Computed values

Compound	Space group	Case	Method	Remark	Result
Cd1 Ga1 In1 O4	Cm	point defect Cu_Cd, substituted fraction x = 1/4	r2SCAN	-	net spin magnetisation per cell 1 μ_B; maximum local spin moment 0.681 μ_B
Ca2AlGeAs	P-1	Pb substituting for As, 1 in 6	r²SCAN+rVV10	-	substitution energy 2.55 eV
K2PbZrSe4	P2/m	Rb substituting for K (site 1 of 2), 1 in 8	HSE06	doubtful: it includes the strain energy of another functional's geometry	substitution energy 0.00 eV
As2 Mo1 Ta1	P3̄m1	(101̄0) surface, slab thickness = 8.6 Å	r²SCAN+SOC	-	work function 4.62 eV
S8 V5	C2/m	point defect Ag_V (site 3 of 3), substituted fraction x = 1/10	PBEsol+DMFT	-	maximum PM-phase persistent d-shell moment 1.638 μ_B; largest instantaneous d-electron local moment 2.283 μ_B
BaLaS2F	P4/nmm	(100) surface, 8.3 Å film	r²SCAN+SOC	-	E_surf 0.71 J/m²
Cd2 Mg3 O8 Zn3	P3m1	neutral point defect Zn_Mg (site 3 of 3), supercell size: 48 atoms	r2SCAN	-	avg. 1NN radial relaxation around the defect (+ outward, − inward) 0.009 Å; maximum atomic displacement in the host lattice 0.010 Å
WPt3	Pmmn	-	optB86b-vdW	doubtful: it includes the strain energy of another functional's geometry	formation energy -0.29 eV/atom
Ba2 O6 Sr1 W1	C2/m	(010) surface, slab thickness = 12.0 Å	rMS-RPBEl	-	calculated minimum direct band gap 2.980 eV
Ag2 Ge1 S3 Se1 Sr1	P1	-	r2SCAN	-	calculated max. energy gap near EF 0.719 eV; calculated gap between the highest occupied and lowest unoccupied levels 0.719 eV
Mo1 Nb1 W1	I4mm	(100) surface, slab thickness = 11.1 Å	r2SCAN	-	work function 4.07 eV
Ba1 In2 Te4	I422	(100) surface, slab thickness = 8.5 Å	r2SCAN	-	ionization potential 5.76 eV